Simulation summary

Bi2 K2 Li1 Rb3 (space group R-3m, #166) was studied in HSE06, where its elastic constant C13 equals 2.33 GPa, its elastic constant C33 equals 27.57 GPa, its elastic constant C44 equals 2.40 GPa and its isotropic Poisson ratio (VRH) equals 0.300.